Computed values

Bi₃SbS₂Te₄ (R3m), -3.6% biaxial strain in the (0001) plane by r²SCAN+D3(BJ) => volume 30.0 Å³/atom